Simulation summary

Crystal	Space group	Case	Method	Remark	Result
hexagonal gallium mononitride	-	migration of the Ta interstitial, path: the lowest for long-range travel within one plane, charge +2	DFT-r2SCAN	a rival form or path lies close; the supercell may bias an open shell's anisotropy; a doubtful electronic state; not checked against measurements	diffusion barrier at -1.5% volume change under isotropic (hydrostatic) strain 1.233 eV; diffusion barrier at +1.5% volume change under isotropic (hydrostatic) strain 1.159 eV; Em at +2% biaxial (001) in-plane strain 0.925 eV; lowest migration barrier over all orientations with uniaxial stress along [100] giving -1% strain 1.131 eV; lowest migration barrier over all orientations with uniaxial stress along [100] giving +1% strain 1.093 eV
alpha-quartz SiO2	P3221	Zn migration by the interstitial mechanism, path: the lowest for long-range travel along one line, charge 0	DFT-r2SCAN	a rival form or path lies close; not checked against measurements	diffusion barrier at -1.5% volume change under isotropic (hydrostatic) strain 0.174 eV; diffusion barrier at +1.5% volume change under isotropic (hydrostatic) strain 0.122 eV; Em at -2% biaxial (001) in-plane strain 0.263 eV; Em at +2% biaxial (001) in-plane strain 0.069 eV; lowest migration barrier over all orientations with uniaxial stress along [100] giving -1% strain 0.166 eV; lowest migration barrier over all orientations with uniaxial stress along [100] giving +1% strain 0.137 eV
bixbyite diindium trioxide	-	Be–vacancy pair moving on the In sublattice, path: the lowest for long-range travel, charge -4	DFT-r2SCAN	the pair may not be bound; a rival form or path lies close; not checked against measurements	diffusion barrier at -1.5% volume change under isotropic (hydrostatic) strain 2.002 eV; diffusion barrier at +1.5% volume change under isotropic (hydrostatic) strain 1.974 eV; activation energy for migration in the most favorable orientation, (001) biaxial strain of -2% 1.789 eV; activation energy for migration in the most favorable orientation, (001) biaxial strain of +2% 1.839 eV; lowest migration barrier over all orientations with uniaxial stress along [110] giving -1% strain 2.004 eV; lowest migration barrier over all orientations with uniaxial stress along [110] giving +1% strain 1.961 eV
C (carbon)	Fd-3m, no. 227	migration of the B interstitial, path: the lowest for long-range travel, charge +1	DFT-r2SCAN	a rival form or path lies close; this method missed its lab check	diffusion barrier at -1.5% volume change under isotropic (hydrostatic) strain 0.718 eV; diffusion barrier at +1.5% volume change under isotropic (hydrostatic) strain 0.830 eV; activation energy for migration in the most favorable orientation, (001) biaxial strain of -2% 1.017 eV; activation energy for migration in the most favorable orientation, (001) biaxial strain of +2% 0.916 eV; lowest migration barrier over all orientations with uniaxial stress along [110] giving -1% strain 0.718 eV; lowest migration barrier over all orientations with uniaxial stress along [110] giving +1% strain 0.757 eV
α-Al2O3	R-3c	S migration by the interstitial mechanism, path: the lowest for long-range travel, charge -2	DFT-r2SCAN	a rival form or path lies close; not checked against measurements	diffusion barrier at -1.5% volume change under isotropic (hydrostatic) strain 2.367 eV; diffusion barrier at +1.5% volume change under isotropic (hydrostatic) strain 2.452 eV; Em at -2% biaxial (001) in-plane strain 2.284 eV; Em at +2% biaxial (001) in-plane strain 2.494 eV; lowest migration barrier over all orientations with uniaxial stress along [100] giving -1% strain 2.341 eV; lowest migration barrier over all orientations with uniaxial stress along [100] giving +1% strain 2.412 eV
cubic scandium sesquioxide	-	migration of the Li interstitial, path: the lowest for long-range travel, charge +1	DFT-r2SCAN	a rival form or path lies close; not checked against measurements	diffusion barrier at -1.5% volume change under isotropic (hydrostatic) strain 0.536 eV; diffusion barrier at +1.5% volume change under isotropic (hydrostatic) strain 0.532 eV; activation energy for migration in the most favorable orientation, (001) biaxial strain of -2% 0.523 eV; activation energy for migration in the most favorable orientation, (001) biaxial strain of +2% 0.518 eV; lowest migration barrier over all orientations with uniaxial stress along [110] giving -1% strain 0.510 eV; lowest migration barrier over all orientations with uniaxial stress along [110] giving +1% strain 0.519 eV
face-centered cubic iridium	-	Cu–vacancy pair moving on the Ir sublattice, path: the lowest for long-range travel	DFT-PBEsol	a rival form or path lies close; this method missed its lab check	diffusion barrier at -1.5% volume change under isotropic (hydrostatic) strain 2.486 eV; diffusion barrier at +1.5% volume change under isotropic (hydrostatic) strain 2.336 eV; activation energy for migration in the most favorable orientation, (111) biaxial strain of -2% 2.478 eV; activation energy for migration in the most favorable orientation, (111) biaxial strain of +2% 2.155 eV; lowest migration barrier over all orientations with uniaxial stress along [100] giving -1% strain 2.364 eV; lowest migration barrier over all orientations with uniaxial stress along [100] giving +1% strain 2.269 eV
α-quartz GeO2	P3121	N migration by the vacancy mechanism, path: the lowest for long-range travel, on O's site, paired with a vacancy of O, charge -1	DFT-r2SCAN	a rival form or path lies close; depends on the cell's size; not checked against measurements	diffusion barrier at -1.5% volume change under isotropic (hydrostatic) strain 3.387 eV; diffusion barrier at +1.5% volume change under isotropic (hydrostatic) strain 3.285 eV; Em at +2% biaxial (001) in-plane strain 3.209 eV; lowest migration barrier over all orientations with uniaxial stress along [100] giving -1% strain 3.361 eV; lowest migration barrier over all orientations with uniaxial stress along [100] giving +1% strain 3.304 eV